* monoclinic PtPdSe<sub>3</sub>S in #8: r²SCAN+D3(BJ) energy of mixing from PtPdS4 and PtPdSe4 in the C2/m structure 3.412 meV/atom